[HSE06] Ti4AuIn3 (P4/mmm): volume = 18.3 Å³/atom
[PBEsol] CoAlSi (P4/nmm): volume = 13.0 Å³/atom
[HSE06] InAl4Sb2P3 (Cm): volume = 24.6 Å³/atom
[HSE06+D3(BJ)] Pt5Se6Te4 (P3m1), at 0.5 GPa: volume = 20.4 Å³/atom